First-principles data

[HSEsol] InTeS (space group P2₁/c, monoclinic): formation energy per atom = -0.45 eV atom⁻¹
[DFT-r2SCAN] LaZn₃As₃ (space group Pnma, orthorhombic): formation energy per atom = -0.72 eV atom⁻¹
[r2SCAN+rVV10] RbAlSiO4 (space group Pna21): formation energy per atom = -3.06 eV atom⁻¹
[r2SCAN+rVV10] ordered Mg₀.₇₅Hg₀.₂₅Te (space group I4̄2m, tetragonal): formation energy per atom = -0.80 eV atom⁻¹
[r2SCAN+rVV10] V₇Ge (space group Im3̄m, cubic): formation energy per atom = -0.19 eV atom⁻¹
[DFT-r2SCAN] Mn2Pd4InSb (space group P4/mmm): formation energy per atom = -0.51 eV atom⁻¹
[r2SCAN+rVV10] Ag₂GeTeS₂ (space group Imm2, orthorhombic): formation energy per atom = -0.20 eV atom⁻¹
[r2SCAN+U] NaBi₂FeO₆ (space group R3, rhombohedral): formation energy per atom = -1.43 eV atom⁻¹
[DFT-r2SCAN] CaCuSb (space group P6₃/mmc, hexagonal): formation energy per atom = -0.79 eV atom⁻¹
[DFT-r2SCAN] TiMoN₂ (space group P6₃/mmc, hexagonal): formation energy per atom = -1.04 eV atom⁻¹
[r2SCAN+U] BiCoO(AsO₄) (space group P1̄, triclinic): formation energy per atom = -1.48 eV atom⁻¹
[HSEsol] MgHg4Te5 (space group I-4m2): formation energy per atom = -0.41 eV atom⁻¹
[r2SCAN+rVV10] Tl5Bi (space group C2/m): formation energy per atom = -0.02 eV atom⁻¹
[r2SCANh] AgZn₂InTe₄ (space group I4̄2m, tetragonal): formation energy per atom = -0.51 eV atom⁻¹
[optB86b-vdW] Ca3SnSe4 (space group R-3m): formation energy per atom = -1.68 eV atom⁻¹
[DFT-r2SCAN] ThWSi₂ (space group Pnma, orthorhombic): formation energy per atom = -0.49 eV atom⁻¹